Simulation summary

Q: What does PET-MAD-S 1.6 (machine-learned potential) give for GaAl$_{3}$W$_{8}$ in No. 71?
A: The average volume per atom is 15.5 Å3/atom.

Task: estimate the MACE-MPA-0 (machine-learned potential) result for LiRbBr$_{2}$ in No. 71 (remark: without LO-TO splitting).
Answer: highest-frequency Γ mode without LO–TO splitting 332 1/cm

Q: What does LC-ωPBE give for Sc$_{4}$SeS$_{3}$Cl$_{4}$ in No. 42 (remark: doubtful: it includes the strain energy of another functional's geometry)?
A: The enthalpy of mixing ΔH$_{mix}$ from the Pmmn end members ScSCl and ScSeCl is 4.098 meV atom⁻¹.

Q: What does LDA give for Ba2AuCuP2 in P-6m2?
A: The formation energy per atom is -0.86 eV atom⁻¹.

Q: What does PBEsol+SOC give for GaCoMn$_{2}$ in No. 216 ((111) plane strained biaxially by +2.4%)?
A: The DOS within ~0.2 eV of E$_{F}$ is 0.969 states/eV per atom, the maximum local spin moment is 3.267 μB and the largest orbital moment magnitude on any atom is 0.064 μB.

Task: estimate the PBEsol result for IrNbZr$_{2}$ in No. 40.
Answer: DOS within ~0.2 eV of E$_{F}$ 0.931 states/eV per atom, Hill-averaged shear modulus G$_{H}$ 45.11 GPa, isotropic Young's modulus in the Voigt–Reuss–Hill (VRH) scheme 124.7 GPa, Hill-averaged Poisson ratio 0.382, polycrystalline longitudinal elastic wave velocity v$_{l}$ 4.717 km s⁻¹ and polycrystalline transverse sound velocity 2.059 km s⁻¹

Task: estimate the DD-RSH-CAM result for WAlN$_{3}$ in No. 40.
Answer: calculated band gap E$_{g}$ 3.11 eV

Experiment gives CaO (Fm-3m) a band gap of 6.9 eV (direct, from optical data).
Q: What does HSE06 give for B1 burnt lime?
A: The calculated band gap E$_{g}$ is 5.31 eV.

Task: estimate the PBEsol result for Ta$_{4}$Sr$_{2}$Pb$_{5}$BaO$_{18}$ in No. 174.
Answer: bulk modulus K 90 GPa

Q: What does PET-OMAD-S (machine-learned potential) give for W$_{2}$VCN$_{2}$ in No. 38?
A: The formation energy per atom is -0.53 eV atom⁻¹.

As measured, MgSiO3 (enstatite, Pbca) has a band gap of 8.8 eV (300 K, normal-incidence specular reflectance).
Task: estimate the HSE12s result for akimotoite (magnesium metasilicate) in No. 148.
Answer: calculated smallest direct gap 8.809 eV

Q: What does r2SCAN+SOC give for Al$_{2}$In$_{3}$P$_{2}$Sb$_{3}$ in No. 160?
A: The average volume per atom is 28.9 Å3/atom.

Task: estimate the r2SCAN result for GaZrSc in No. 107.
Answer: lowest optical-branch frequency at the BZ center (negative for an imaginary mode) 148.3 1/cm

Task: estimate the r2SCAN result for InCuNO in No. 26.
Answer: average volume per atom 13.5 Å3/atom

Task: estimate the HISS result for vanadium diantimonide (VSb$_{2}$) in No. 140 ((110) plane strained biaxially by -1%) (remark: without LO-TO splitting).
Answer: highest-frequency Γ mode without LO–TO splitting 280 1/cm

Q: What does LDA give for SiGe in No. 45?
A: The DOS within ~0.4 eV of E$_{F}$ is 0.189 states/eV per atom, the ω$_{max}$(Γ) of the simulation cell is 431.6 1/cm and the ΔE$_{mix}$ vs. Ia$\bar{3}$ Si and Ia$\bar{3}$ Ge is 18.19 meV atom⁻¹.

Experimentally, unstrained SrCu2O2 (tetragonal, I41/amd) has a band gap of 3.3 eV (direct).
Q: What does HSE06 give for SrCu2O2 in I41/amd (+2% uniaxial strain along [001], other dimensions held)?
A: The calculated smallest direct gap is 3.211 eV.

Q: What does PBEsol give for K2OsZnC6N6 in Fm-3m?
A: The median optical excitation energy is 7.597 eV.

Q: What does HSE06 give for NaRuF6 in R-3 (biaxial ε_∥ = -0.5%, (0001) plane) (remark: doubtful: it relaxed to a cell whose proportions differ from the given one's by over 8%)?
A: The average volume per atom is 17.3 Å3/atom.

Task: estimate the r2SCAN result for SnHgCuNaSe$_{4}$ in No. 82 ((110) plane strained biaxially by -2.4%).
Answer: E$_{strain}$ 7.551 meV atom⁻¹ and mean in-plane normal stress in the tension-positive convention -1.820 GPa

Q: What does WC give for GaIn$_{3}$B$_{2}$P$_{6}$ in No. 156 (remark: doubtful: it includes the strain energy of another functional's geometry)?
A: The formation energy per atom is 0.03 eV atom⁻¹.

Task: estimate the PBEsol result for Al$_{2}$NP in No. 31 (at a pressure of 3 GPa).
Answer: lowest optical-branch frequency at the BZ center (negative for an imaginary mode) 72.58 1/cm, lattice thermal conductivity (κ$_{xx}$ + κ$_{yy}$ + κ$_{zz}$)/3 at 300 K 27.39 W/(m K) and average lattice thermal conductivity of the isotopically pure crystal at 300 K 27.40 W/(m K)

Q: What does MACE-MPA-0 (machine-learned potential) give for NaDyS2 in R-3m (-1% biaxial strain in the (11-20) plane)?
A: The E$_{strain}$ is 1.295 meV atom⁻¹ and the mean in-plane normal stress in the tension-positive convention is -0.905 GPa.

Task: estimate the PET-MAD-S 1.6 (machine-learned potential) result for LiK$_{5}$O$_{2}$Po in No. 123.
Answer: lowest optical-branch frequency at the BZ center (negative for an imaginary mode) 71.54 1/cm

Task: estimate the r2SCAN result for Y$_{10}$BC in No. 12.
Answer: DOS within ~0.4 eV of E$_{F}$ 1.292 states/eV per atom and ω$_{max}$(Γ) of the simulation cell 519.8 1/cm

Q: What does CAM-B3LYP give for Li$_{4}$Cs$_{2}$Br$_{5}$Cl in No. 121 (applied [100]–[001] shear of +3.6%)?
A: The calculated band gap E$_{g}$ is 8.84 eV.

Task: estimate the LDA result for CuSrCl$_{4}$ in No. 140 (remark: not the ground state).
Answer: total magnetic moment per atom 0.14 μB per atom

Task: estimate the GFN1-xTB (tight binding) result for Al$_{4}$InP$_{5}$ in No. 160 ((0001) plane strained biaxially by +1%, remaining dimensions unchanged).
Answer: E$_{strain}$ 2.256 meV atom⁻¹ and mean in-plane normal stress in the tension-positive convention 1.572 GPa

Q: What does PET-MAD-S 1.6 (machine-learned potential) give for AlGaScN$_{3}$ in No. 156 ((0001) plane strained biaxially by -1.5%)?
A: The E$_{strain}$ is 8.351 meV atom⁻¹ and the mean in-plane normal stress in the tension-positive convention is -9.502 GPa.

Q: What does GW (G0W0 from r2SCAN) give for Zn$_{4}$CdS$_{3}$Te$_{2}$ in No. 160 (at a pressure of 1 GPa)?
A: The calculated band gap E$_{g}$ is 1.51 eV.

Q: What does PBEsol give for CsK$_{2}$I$_{2}$Br in No. 71?
A: The formation energy per atom is -1.71 eV atom⁻¹.

Q: What does r2SCAN give for CrSnO2 in P63/mmc?
A: The cell length a is 3.058 angstrom, the cell length c is 13.09 angstrom, the volumetric mass density is 6.348 g/cm³ and the average nearest-neighbor distance is 2.088 angstrom.